DFT results

We ran DFT-HSE06 on orthorhombic Li4CaSc3 (#65) and found that its isotropic aggregate V_S is 2.838 km s⁻¹ and its Debye temperature derived from elastic moduli is 330.1 K.